First-principles data

When Cd3 Te4 Zn1 (space group P3m1, #156) is calculated with DFT (PBEsol), the mean electron effective mass is 0.07 m_e.

When GaAl3P2Bi2 (space group R3m) (-1.5% biaxial strain in the (0001) plane) is calculated with SG4, the calculated band gap is 0.00 eV.

We ran DFT (r2SCAN) on I4 Na2 Pb1 (space group Cmmm, #65) (biaxial ε<sub>∥</sub> = +1.2%, (001) plane) and found that its lowest optical phonon at the zone centre (negative if imaginary) is 33.74 cm⁻¹, its mean electronic relative permittivity is 3.915 and its long-wavelength refractive index (mean over directions) is 1.979.

We ran PET-OMat-S (machine-learned potential) on Ba2CoIn (space group R3m) and found that its volume is 41.2 Å³/atom.

When Mg1 S4 Se1 Zn4 (space group R3m, #160) is calculated with DFT (PBEsol), the lowest optical phonon at the zone centre (negative if imaginary) is 41.01 cm⁻¹, the mean electronic relative permittivity is 5.884, the long-wavelength refractive index (mean over directions) is 2.426 and the birefringence (extraordinary less ordinary index) is -0.028.

When Cd3 Se7 Zn4 (space group R3m, #160) (biaxial ε<sub>∥</sub> = -1%, (0001) plane) is calculated with hybrid DFT (HSE06), the volume is 25.3 Å³/atom.

We ran mBJ on InGaAlN3 (space group P3m1) and found that its mean electron effective mass is 0.22 m_e.

When Cu2 Ge3 O8 (space group C2/m, #12) is calculated with SOGGA (remark: not the ground state), the largest spin moment on one atom is 0.610 μB.